DFT results

With LDA, we obtain for InS in I4/mmm, tetragonal (at a pressure of 1.5 GPa) a density of states N(E) averaged over approximately E_F ± 0.2 eV of 0.064 states/eV per atom.
Calculations on MnBa2O3 in P-3m1, trigonal with HSE06 yield a maximum local spin moment of 4.593 μ_B.
Calculations on C4H5F3O3 in P-1, triclinic (at a pressure of 4.5 GPa) with HSE06+D3 yield a computed VBM–CBM gap of 6.71 eV.
Calculations on Pd8Mn in I4/mmm, tetragonal (biaxial ε_∥ = -1.5%, (110) plane) with PET-OMat-S (machine-learned potential) yield an average volume per atom of 15.0 Å^3/atom.